Task: estimate the WC result for a Se atom occupying a N lattice site (next to 1 Ga and 3 In) in ordered In0.5Ga0.5N [R3m] (1 out of 14) (remark: doubtful: it includes the strain energy of another functional's geometry).
Answer: substitution energy E_sub 2.01 eV

Q: What does AM05 give for an In atom occupying a Zn lattice site in LaZnSi [P63/mmc] (1 out of 12)?
A: The DOS within ~0.4 eV of E_F is 0.588 states/eV per atom.